- ZrW8Al (space group P4/m): PBE mass per unit volume 15.98 g cm⁻³, energy above the convex hull of competing phases 149 meV per atom, cohesive energy of the solid 7.63 eV atom⁻¹, DOS(E_F) 0.61 per eV per atom
- NbCoGe (space group P4/nmm): r2SCAN mass per unit volume 8.80 g cm⁻³, energy above the convex hull of competing phases 131 meV per atom, cohesive energy of the solid 5.39 eV atom⁻¹, DOS(E_F) 0.40 per eV per atom
- CuGaF6 (space group P42nm): r2SCAN net magnetic moment μ 0.00 μB/atom
- Li3Pd4Sn11 (space group Amm2): r2SCAN mass per unit volume 7.72 g cm⁻³, energy above the convex hull of competing phases 29 meV per atom, cohesive energy of the solid 3.49 eV atom⁻¹, DOS(E_F) 0.30 per eV per atom